When Sr4Pd2Ga3 (C2/m) is calculated with r²SCAN, the absorption cross section per particle volume (C_abs/V) for a small sphere immersed in water, 400 to 700 nm is 35 μm²/μm³ and the absorption cross section per particle volume (C_abs/V) for a small sphere immersed in water, 700 to 1350 nm is 5.5 μm²/μm³. We ran r²SCAN on Ca2CuIn6Sn2 (P4/mmm) and found that its absorption cross section per particle volume (C_abs/V) for a small sphere immersed in water, 400 to 700 nm is 10 μm²/μm³ and its absorption cross section per particle volume (C_abs/V) for a small sphere immersed in water, 700 to 1350 nm is 2.7 μm²/μm³. We ran r2SCAN+rVV10 on michenerite (BiPdTe) and found that its absorption cross section per particle volume (C_abs/V) for a small sphere immersed in water, 400 to 700 nm is 12 μm²/μm³ and its absorption cross section per particle volume (C_abs/V) for a small sphere immersed in water, 700 to 1350 nm is 4.6 μm²/μm³. We ran r²SCAN on Ag5Au7 (C2/m) and found that its absorption cross section per particle volume (C_abs/V) for a small sphere immersed in water, 400 to 700 nm is 38 μm²/μm³ and its absorption cross section per particle volume (C_abs/V) for a small sphere immersed in water, 700 to 1350 nm is 0.86 μm²/μm³. We ran r²SCAN on HoRu4B4 (I4_1/acd) and found that its absorption cross section per particle volume (C_abs/V) for a small sphere immersed in water, 400 to 700 nm is 11 μm²/μm³ and its absorption cross section per particle volume (C_abs/V) for a small sphere immersed in water, 700 to 1350 nm is 3.4 μm²/μm³. We ran r²SCAN on Sr4Cu (Pm-3m) and found that its absorption cross section per particle volume (C_abs/V) for a small sphere immersed in water, 400 to 700 nm is 63 μm²/μm³ and its absorption cross section per particle volume (C_abs/V) for a small sphere immersed in water, 700 to 1350 nm is 7.7 μm²/μm³. We ran r²SCAN on Zr3InC (Cmcm) and found that its absorption cross section per particle volume (C_abs/V) for a small sphere immersed in water, 400 to 700 nm is 15 μm²/μm³ and its absorption cross section per particle volume (C_abs/V) for a small sphere immersed in water, 700 to 1350 nm is 6.2 μm²/μm³. When Ca2IrC2 (P-3m1) is calculated with r²SCAN, the absorption cross section per particle volume (C_abs/V) for a small sphere immersed in water, 400 to 700 nm is 15 μm²/μm³ and the absorption cross section per particle volume (C_abs/V) for a small sphere immersed in water, 700 to 1350 nm is 11 μm²/μm³. When Y2Pt2Au (P4/mbm) is calculated with r²SCAN, the absorption cross section per particle volume (C_abs/V) for a small sphere immersed in water, 400 to 700 nm is 18 μm²/μm³ and the absorption cross section per particle volume (C_abs/V) for a small sphere immersed in water, 700 to 1350 nm is 6.5 μm²/μm³. We ran r²SCAN on Sc4Se3S2 (C2/m) and found that its absorption cross section per particle volume (C_abs/V) for a small sphere immersed in water, 400 to 700 nm is 5.5 μm²/μm³ and its absorption cross section per particle volume (C_abs/V) for a small sphere immersed in water, 700 to 1350 nm is 24 μm²/μm³. When CaLa4Y3Se8 (R-3m) is calculated with r2SCAN+rVV10, the absorption cross section per particle volume (C_abs/V) for a small sphere immersed in water, 400 to 700 nm is 35 μm²/μm³ and the absorption cross section per particle volume (C_abs/V) for a small sphere immersed in water, 700 to 1350 nm is 19 μm²/μm³. When Pt2RhGe (P4/mmm) is calculated with r²SCAN, the absorption cross section per particle volume (C_abs/V) for a small sphere immersed in water, 400 to 700 nm is 7.3 μm²/μm³ and the absorption cross section per particle volume (C_abs/V) for a small sphere immersed in water, 700 to 1350 nm is 2.2 μm²/μm³. When Zr5Ni4Al (P4/m) is calculated with r²SCAN, the absorption cross section per particle volume (C_abs/V) for a small sphere immersed in water, 400 to 700 nm is 13 μm²/μm³ and the absorption cross section per particle volume (C_abs/V) for a small sphere immersed in water, 700 to 1350 nm is 3.9 μm²/μm³. When Hg2In2ClF (Pmc21) is calculated with r2SCAN+rVV10, the absorption cross section per particle volume (C_abs/V) for a small sphere immersed in water, 400 to 700 nm is 14 μm²/μm³ and the absorption cross section per particle volume (C_abs/V) for a small sphere immersed in water, 700 to 1350 nm is 2.8 μm²/μm³. We ran r²SCAN on Zn2Al3 (C2/m) and found that its absorption cross section per particle volume (C_abs/V) for a small sphere immersed in water, 400 to 700 nm is 3.1 μm²/μm³ and its absorption cross section per particle volume (C_abs/V) for a small sphere immersed in water, 700 to 1350 nm is 0.91 μm²/μm³. We ran r²SCAN on TiMnSn (P63/mmc) and found that its absorption cross section per particle volume (C_abs/V) for a small sphere immersed in water, 400 to 700 nm is 15 μm²/μm³ and its absorption cross section per particle volume (C_abs/V) for a small sphere immersed in water, 700 to 1350 nm is 5.7 μm²/μm³. We ran r²SCAN on Sc4RuGa3 (P4/mmm) and found that its absorption cross section per particle volume (C_abs/V) for a small sphere immersed in water, 400 to 700 nm is 12 μm²/μm³ and its absorption cross section per particle volume (C_abs/V) for a small sphere immersed in water, 700 to 1350 nm is 3.1 μm²/μm³. When Y4Sb2PTe (P2/m) is calculated with r2SCAN+rVV10, the absorption cross section per particle volume (C_abs/V) for a small sphere immersed in water, 400 to 700 nm is 11 μm²/μm³ and the absorption cross section per particle volume (C_abs/V) for a small sphere immersed in water, 700 to 1350 nm is 6.4 μm²/μm³. We ran r2SCAN+rVV10 on Sn6AsTe3S2 (C2/m) and found that its absorption cross section per particle volume (C_abs/V) for a small sphere immersed in water, 400 to 700 nm is 8.7 μm²/μm³ and its absorption cross section per particle volume (C_abs/V) for a small sphere immersed in water, 700 to 1350 nm is 1.8 μm²/μm³. We ran r²SCAN on Sr2PdCuN (P4/mmm) and found that its absorption cross section per particle volume (C_abs/V) for a small sphere immersed in water, 400 to 700 nm is 18 μm²/μm³ and its absorption cross section per particle volume (C_abs/V) for a small sphere immersed in water, 700 to 1350 nm is 4.5 μm²/μm³. We ran r²SCAN on Sr3PdSn3Ge2 (P-62m) and found that its absorption cross section per particle volume (C_abs/V) for a small sphere immersed in water, 400 to 700 nm is 16 μm²/μm³ and its absorption cross section per particle volume (C_abs/V) for a small sphere immersed in water, 700 to 1350 nm is 5.9 μm²/μm³. We ran r²SCAN on Ag5Zn (R32) and found that its absorption cross section per particle volume (C_abs/V) for a small sphere immersed in water, 400 to 700 nm is 21 μm²/μm³ and its absorption cross section per particle volume (C_abs/V) for a small sphere immersed in water, 700 to 1350 nm is 1.4 μm²/μm³. We ran r²SCAN on TiTaW14 (Cmmm) and found that its absorption cross section per particle volume (C_abs/V) for a small sphere immersed in water, 400 to 700 nm is 11 μm²/μm³ and its absorption cross section per particle volume (C_abs/V) for a small sphere immersed in water, 700 to 1350 nm is 4.2 μm²/μm³. We ran r²SCAN on Y2TaRu3 (Cmmm) and found that its absorption cross section per particle volume (C_abs/V) for a small sphere immersed in water, 400 to 700 nm is 12 μm²/μm³ and its absorption cross section per particle volume (C_abs/V) for a small sphere immersed in water, 700 to 1350 nm is 5.1 μm²/μm³.